| Crystal | Case | Theory | Remark | Result |
|---|---|---|---|---|
| TS for inward diffusion of O at Pt(111) | 10.6 O/nm² (5/cell), weakest-bound adatom, surface ↔ subsurface (≤ 2.15 Å deep), most stable site of each, rest on the surface | rev-vdW-DF2 | the layer reconstructs the surface, and other reconstructions may be lower | height of O above the clean surface's top atoms -0.12 Å; distance from O to the nearest Pt 1.98 Å; distance from O to the nearest other O of the layer 2.57 Å; Bader charge of O -0.70 e |
| bare (010) facet of the β polymorph of Ga2O3 | ordered monolayer of the amine C4H11N (R-NH2 → RNH2*, R = butyl), 2-molecule cell, 2.91 molecules/nm² | r²SCAN+rVV10 on rev-vdW-DF2 geometries | this kind of calculation missed its lab check; such changes were mostly too negative; includes a rearrangement of the surface | change in work function on coating (the step in the vacuum level, with no band bending) -1.71 eV |
| Sb substituting for Se in free-standing monolayer 1T-ZrSe2 | - | hybrid DFT (HSE06) | such sites, shapes and spins missed their lab check | net spin moment (charge 0) 1 μB; distance from the Sb atom to its nearest neighbour, Zr (charge 0) 2.95 Å; Bader charge of the Sb atom (charge 0) -0.66 e; net spin moment (charge -1) 0.0 μB; distance from the Sb atom to its nearest neighbour, Zr (charge -1) 2.85 Å; Bader charge of the Sb atom (charge -1) -0.95 e |
| α-Ga2O3 (R-3c) with 1.56 % of the Ga atoms substituted by Mo, i.e. 6.5×10²⁰ Mo per cm³ | non-SOC calculation, ordered array of neutral impurities, host at its undoped r2SCAN lattice constants | TASK on r²SCAN geometries | not checked against measurements | share of the conduction band edge on Mo 0.2 %; spin splitting of the conduction band edge (minority minus majority) 0.019 eV |
| Sr/Nb co-substituted ZrO2 (monoclinic, P21/c) with cation fractions of 6.25% and 12.5%, respectively | stress-free, Zr26Nb4Sr2O64 SQS supercell, one configuration | DFT (r2SCAN) | not checked against measurements | energy relative to the polar Pca21 phase -55.9 meV per formula unit |
| bilayer of BiTeCl (Cl-Bi-Te from the bottom) on BiTeCl (Te-Bi-Cl from the bottom) in AbC CaB stacking | registry given bottom first, anions in caps | r²SCAN+rVV10 | not checked against measurements | energy relative to AbC AbC stacking 82.14 meV per unit cell; interlayer spacing between the facing atomic planes 3.614 Å |
| F* on Al-terminated Al3Ta(110) with C2H5* preadsorbed at a coverage of 2.9 nm⁻² | periodic surface cell of 1.4 square nanometres | RPBE//rev-vdW-DF2 | the same calculation in rev-vdW-DF2 missed its lab check on clean surfaces | adsorption energy (negative if bound) -4.95 eV; change in adsorption energy from the clean surface (positive if weaker) 0.17 eV |
| β-PbF2 (111) surface | ligand transfer F* + SiCl2(CH3)2 → Cl* + SiFCl(CH3)2, which hands Cl to a top Pb atom (originally bonded to 7 F), in-plane supercell area: 1.35 nm2 | r²SCAN+rVV10 | may include a rearrangement of the surface | Cl-Pb distance in the product between the atoms that were meant to bond 3.08 Å |
| bixbyite diindium trioxide | defect pair of an O interstitial and Mo on the In site (O_i–Mo_In), charge 0, spin 1/2, on the In site with 6 O at a mean 2.19 Å, about C1 symmetry, nucleus: In with 6 O at 2.13 to 2.24 Å, 3.42 Å from the atom with the most spin | hybrid DFT (HSE06) | - | quadrupole coupling eQVzz/h of ¹¹⁵In 129 MHz; field-gradient asymmetry η 0.73; net spin on the atom (in its Voronoi cell) 0.007 electrons; net s spin on the atom (in its PAW sphere) 0.006 electrons; net p spin on the atom (in its PAW sphere) 0.003 electrons |
| Ni(111) surface, no adsorbates or surface termination groups | reaction H2O → OH* + H* (dissociative adsorption), 0.83 nm² simulation cell | r²SCAN+rVV10 | - | Bader charge of the reacting O atom at the transition state -1.04 e; Bader charge of the reacting H atom at the transition state 0.02 e |
| AlAs(110) (clean surface) | reaction Te (adatom) + As (top layer) → Te (top layer) + As (adatom) (incorporation of an adatom), computational cell spanning 1.36 nm^2 | HSE06-D3(BJ)//r²SCAN+rVV10 | not checked against measurements | incorporation energy (negative if favourable) 0.00 eV |
| gas-phase dissociative ionization e⁻ + SeCl(OtBu) → SeCl + OtBu⁺ (rearranged) + 2 e⁻ | - | ωB97M-V//ωB97X-D3(BJ) | not checked against measurements | thermochemical threshold energy at 0 K 8.19 eV |